{"compound": "tetragonal Al3Zn5La2", "space_group": "P-4m2", "system": "neutral point defect V_La, 40-atom simulation cell, with respect to the elemental phases", "method": "DFT-r2SCAN", "E_form [eV]": 4.20}
{"compound": "La7BiSb2N2", "space_group": "I4/mmm", "system": "F substituting for N, 25% F", "method": "HSEsol", "near-Fermi-level density of states (DOS, window half-width ≈ 0.4 eV) [states/eV per atom]": 0.648}
{"compound": "trigonal NbSi4C5", "space_group": "P3m1", "method": "GAM", "near-Fermi-level density of states (DOS, window half-width ≈ 0.4 eV) [states/eV per atom]": 0.226}
{"compound": "CrGeO4", "space_group": "I41md", "method": "DFT-HSE06", "remark": "doubtful", "theoretical electronic band gap [eV]": 1.25}
{"compound": "rhombohedral AlNiPtCo", "space_group": "R3m", "method": "DFT-PBEsol", "near-Fermi-level density of states (DOS, window half-width ≈ 0.2 eV) [states/eV per atom]": 1.155, "mean Fermi speed [10⁵ m/s]": 2.428, "electron spin polarization in an energy window around E_F [%]": -46.13, "modulus of rigidity (Hill average) [GPa]": 85.46, "VRH Young's modulus [GPa]": 224.1, "c11 [GPa]": 320.0}
{"compound": "rhombohedral ZnAu2PtSc4", "space_group": "R-3m", "method": "DFT-PBEsol", "cell volume per atom [A^3/atom]": 18.3}
{"compound": "monoclinic WCrN2", "space_group": "Cm", "system": "point defect In_Cr, substitution level 1/8", "method": "DFT-r2SCAN", "near-Fermi-level density of states (DOS, window half-width ≈ 0.4 eV) [states/eV per atom]": 0.326, "electron spin polarization in an energy window around E_F [%]": 2.65, "M_tot per cell [μ_B]": 3.541, "largest local magnetic moment (spin contribution) [μ_B]": 3.127}
{"compound": "monoclinic PbCdCs2O4", "space_group": "P2/m", "method": "MACE-MPA-0 (machine-learned potential)", "cell volume per atom [A^3/atom]": 18.7}
{"compound": "orthorhombic Ir3Cr2B5", "space_group": "Imm2", "method": "HISS", "near-Fermi-level density of states (DOS, window half-width ≈ 0.4 eV) [states/eV per atom]": 0.321}
{"compound": "anti-Th3P4-type Gd4Sb3", "system": "point defect In_Sb, substitution level 1/12", "method": "DFT-HSE06", "near-Fermi-level density of states (DOS, window half-width ≈ 0.4 eV) [states/eV per atom]": 0.331, "electron spin polarization in an energy window around E_F [%]": 80.60, "M_tot per cell [μ_B]": 122, "largest local magnetic moment (spin contribution) [μ_B]": 7.436}
{"compound": "rhombohedral Zn2CuBa(11-20) surface", "space_group": "R3m", "system": "4.3 Å thick", "method": "DFT-PBEsol", "near-Fermi-level density of states (DOS, window half-width ≈ 0.2 eV) [states/eV per atom]": 0.897}
{"compound": "trigonal ordered Sr0.5Ca0.5AuSn", "space_group": "P-3m1", "method": "optB88-vdW", "remark": "doubtful", "near-Fermi-level density of states (DOS, window half-width ≈ 0.4 eV) [states/eV per atom]": 0.366}
{"compound": "tetragonal Al5Rh", "space_group": "I4/mcm", "system": "point defect Zn_Al (2-fold site), substitution level 1/20", "method": "DFT-HSE06", "near-Fermi-level density of states (DOS, window half-width ≈ 0.4 eV) [states/eV per atom]": 0.278}
{"compound": "hexagonal In2Pt3", "space_group": "P6_3/mmc", "system": "point defect Cd_In (site 2 of 3), substitution level 1/16", "method": "DFT-PBEsol", "remark": "doubtful", "substitution energy E_sub [eV]": 0.74}
{"compound": "RbIF", "system": "thin film exposing the (101) face, thickness ≈ 8 Å, indices referred to the ordered cell, Cs substituted for the outermost Rb", "method": "HISS", "theoretical E_g (direct) [eV]": 3.183}
{"compound": "MgCu2SiSSe3", "space_group": "Cm", "system": "(010) surface, 7.9 Å film", "method": "DFT-PBEsol", "ionization energy [eV]": 5.66}
{"compound": "tetragonal ordered Ba0.5Ca0.5(001) surface", "space_group": "P4/nmm", "system": "9.0 Å thick", "method": "HISS", "theoretical electronic band gap [eV]": 0.00}
{"compound": "tetragonal VScYAsO8", "space_group": "I-4m2", "method": "mBEEF", "theoretical electronic band gap [eV]": 3.74}
{"compound": "MgTi2Nb", "space_group": "P4/mmm", "system": "(110) surface, 4.7 Å film", "method": "DFT-r2SCAN", "average nearest-neighbor distance ⟨d_NN⟩ [Å]": 2.633, "vertical distance between the film's topmost and bottommost nuclei [Å]": 3.718, "minimum atomic pair distance r_min [Å]": 2.528}
{"compound": "TaSn2S4Se2", "space_group": "C2/m", "system": "sheet, 2 layers", "method": "r²SCAN+D3(BJ)", "near-Fermi-level density of states (DOS, window half-width ≈ 0.2 eV) [states/eV per atom]": 0.189}
{"compound": "HfGe2", "system": "thin film exposing the (100) face, approximately 8 Å thick, with Sn on the outermost Ge sites", "method": "optB88-vdW", "near-Fermi-level density of states (DOS, window half-width ≈ 0.2 eV) [states/eV per atom]": 0.617}
{"compound": "V6Au", "system": "(10-10) film, about 10 Å thick ({541} on the underlying cubic axes), with Nb for the outermost V", "method": "DFT-HSE06", "theoretical electronic band gap [eV]": 0.00}
{"compound": "rhombohedral Ca3Sr2Ba2", "space_group": "R-3m", "system": "neutral point defect Sr_Ca (next to 2 Ba and 6 Sr), 28-atom simulation cell, with respect to the elemental phases", "method": "optB88-vdW", "remark": "doubtful: it includes the strain energy of another functional's geometry", "E_form [eV]": -0.05}
{"compound": "trigonal PtSeTe(11-20) surface", "space_group": "P3m1", "system": "3.9 Å thick", "method": "DFT (LDA)", "E_vac − E_F [eV]": 4.37}
{"compound": "trigonal NbTa2B6", "space_group": "P-31m", "system": "point defect Pb_Ta, substitution level 1/6", "method": "BEEF-vdW", "near-Fermi-level density of states (DOS, window half-width ≈ 0.4 eV) [states/eV per atom]": 0.349}
{"compound": "orthorhombic Ni3Y2(110) surface", "space_group": "Cmce", "system": "6.6 Å thick", "method": "DFT-HSE06", "remark": "doubtful: it includes the strain energy of another functional's geometry", "surface energy γ [J/m2]": 1.50}
{"compound": "monoclinic NiPd2Ti5Si8", "space_group": "Pm", "method": "DFT-PBEsol", "near-Fermi-level density of states (DOS, window half-width ≈ 0.4 eV) [states/eV per atom]": 0.464}
{"compound": "BeGeN2", "space_group": "I-42d", "system": "(110) surface, 8.9 Å film", "method": "DFT-HSE06", "surface energy γ [J/m2]": 2.28}
{"compound": "monoclinic Sn3TeSe3", "space_group": "P2_1/m", "system": "neutral point defect Se_Sn (next to 4 Se and 2 Te), 28-atom simulation cell, with respect to the elemental phases", "method": "DFT-r2SCAN", "E_form [eV]": 1.07}
{"compound": "PtSi", "system": "thin film exposing the (110) face, ~8 Å thick", "method": "DFT-r2SCAN", "near-Fermi-level density of states (DOS, window half-width ≈ 0.2 eV) [states/eV per atom]": 0.334}
{"compound": "triclinic CoNa4O4", "space_group": "P-1", "system": "point defect Cl_O (site 4 of 4), substitution level 1/16", "method": "DFT-r2SCAN", "remark": "not the ground state", "theoretical max. energy gap near E_F [eV]": 0.965, "theoretical energy gap between occupied and unoccupied states [eV]": 0.965}
{"compound": "monoclinic ordered CsHgBrI0.5Cl1.5", "space_group": "Pm", "method": "DFT-r2SCAN", "cell volume per atom [A^3/atom]": 40.4}